Computed values

| Crystal | Symmetry | Method | Remark | Result |
|---|---|---|---|---|
| IrRuCuAl | F-43m, cubic | MACE-MPA-0 (machine-learned potential) | - | E_form -0.2 eV atom⁻¹ |
| RuAl5 | P-3m1, trigonal | WC | - | theoretical band gap 0.0 eV |
| Mg2BeHgZn2Te6 | C2, monoclinic | PBEsol | - | average electron effective mass 0.12 m_0 |
| Lu4Se5S | Pm, monoclinic | PET-MAD-S 1.6 (machine-learned potential) | - | G_Hill 26.17 GPa; isotropic Young's modulus in the Voigt–Reuss–Hill (VRH) scheme 65.18 GPa; Poisson's ratio from the Hill-averaged bulk and shear moduli 0.245; longitudinal acoustic velocity (polycrystalline average) 3.335 km s⁻¹; polycrystalline transverse sound velocity 1.938 km s⁻¹; Θ_D (elastic) 213.8 K |
| Cs5AuS2Se | P4/mmm, tetragonal | HLE16 | doubtful | direction-averaged hole mass m_h (harmonic mean) 8.313 m_0 |
| CeOHI | R-3m | HSE06+D3(BJ) | - | minimum optical phonon frequency ω_min at the Γ point (imaginary modes negative) 55.25 cm⁻¹ |
| Y2ZrIr3 | P-3m1 | LDA | - | density of electronic states g(E) within roughly 0.2 eV on either side of the Fermi level 0.639 states/eV per atom |
| Cu10SnGe | C2/m, monoclinic | PBEsol | - | density of electronic states g(E) within roughly 0.4 eV on either side of the Fermi level 0.292 states/eV per atom |